When Al2NAs (space group Pmma, no. 51) is calculated with rev-vdW-DF2, the mean atomic volume is 15.6 Å^3/atom.

When In5N3As2 (space group C2, no. 5) is calculated with PET-OMat-S (machine-learned potential), the mean atomic volume is 20.5 Å^3/atom.

When Mg2Cd2S2SeTe (space group Amm2, no. 38) is calculated with PET-OMat-S (machine-learned potential), the mean atomic volume is 28.0 Å^3/atom.

When Ca2Hf2Ni11Pd (space group I4/mmm, no. 139) is calculated with SevenNet-0 (machine-learned potential), the mean atomic volume is 13.8 Å^3/atom.